First-principles data

Within PET-OMat-S (machine-learned potential), Re2MoO9 [I4/mmm] (I4/mmm order with 56% unlike pairs) is found to have a relative energy E_rel (reference: P4/mmm ordering) of 0.856 meV per atom. ScGaN2 [Fd-3m] was studied in PBE (remark: doubtful: it includes the strain energy of another functional's geometry), where its relative energy E_rel (reference: P4/mmm ordering) equals -41.89 meV per atom.